Formula & Space group & Functional & Cell volume per atom [Å^3/atom] \\
\hline
Ag₂Se₃Ti & #42 & HSE06+D3 & 26.4 \\
CrPTa & #189 & DFT-r2SCAN & 13.4 \\